DFT results

ZrPdGeSi (Pmn21) by vdW-DF-C09 -> density of states N(E) averaged over approximately E_F ± 0.2 eV 0.236 states/eV per atom